DFT results

Compound; Space group; Functional; Result
hexagonal Na4CrSe2Br3; P63/mmc; r2SCAN+rVV10; "D_calc 3.91 g/cm3; E_hull (compound itself excluded from the hull) 37 meV atom⁻¹; cohesion energy 3.30 eV/atom"
orthorhombic AuTe2Br; Cmcm; r2SCAN+D4; theoretical E_g (direct) 0.77 eV
SrCa2Br6; Pbca; r2SCAN+rVV10; volume per atom 30.4 Å³/atom
tetragonal Rb2ReI6; I4/m; r2SCAN+rVV10; "D_calc 5.22 g/cm3; E_hull (compound itself excluded from the hull) -26 meV atom⁻¹; cohesion energy 2.87 eV/atom"
orthorhombic ThFe2CAs; Cmcm; DFT-r2SCAN; net magnetization 0.00 Bohr magnetons per atom
monoclinic Pt2CrO6; Pm; r2SCAN+U; theoretical E_gap 0.00 eV
hexagonal Mn2SiB2; P63/mmc; DFT-r2SCAN; "D_calc 5.51 g/cm3; E_hull (compound itself excluded from the hull) 174 meV atom⁻¹; cohesion energy 4.90 eV/atom; DOS(E_F) 0.41 per eV per atom"
tetragonal NaReO4; I41/a; DFT-HSE06; volume per atom 14.4 Å³/atom
orthorhombic AgFeOBr2; Pca21; r2SCAN+U+rVV10; theoretical E_gap 0.00 eV
monoclinic ScHCl2; C2/m; r2SCAN+rVV10; net magnetization 0.00 Bohr magnetons per atom
cubic LiSr2Mg; Fm-3m; DFT-r2SCAN; theoretical E_gap 0.00 eV
SrFe4B4; P42/n; DFT-r2SCAN; volume per atom 11.1 Å³/atom